Simulation summary

Within DFT-PBEsol, Nb2TiVS6O2 (C2/m) (remark: doubtful: the cell and its end members may not have kept one structure) is found to have a ΔH_mix relative to Nb2TiVO8 (Cmmm) and Nb2TiVS8 (Cmmm) of 94.85 meV per atom.